First-principles data

* VReO4 [No. 63]: PBE+U cell volume per atom 11 Å³/atom
* YIn3O6 [No. 146]: LDA cell volume per atom 13 Å³/atom
* PtZnSi [No. 216]: SevenNet-l3i5 (machine-learned potential) cell volume per atom 17 Å³/atom
* YPt2InP [No. 129]: PET-MAD-S 1.6 (machine-learned potential) cell volume per atom 20 Å³/atom